Calculated properties

Task: estimate the DFT (LDA) result for a parallel bilayer of InSe midway between AbbA BccB and AbbA CaaC stacking (sites lettered from the bottom, anions in capitals, in an applied vertical field D/ε0, positive upward, atoms held fixed) (remark: not checked against measurements).
Answer: energy relative to AbbA BccB stacking at 2 V/nm 20.83 meV per unit cell